Compound & System & Functional & Remark & VBM depth below vacuum [eV] \\
\hline
InSbTe$_{3}$ & 2D sheet, uniaxial ε = +2% along the shortest lattice translation & PBEsol & doubtful & 4.86 \\